r2SCAN predicts that neutral Mn_Zn in ZnMnSiO5 (P-1) (calculated in a cell of 32 atoms) (remark: not the ground state) has a net spin moment of the cell of 17 μB and a largest spin moment on one atom of 4.171 μB.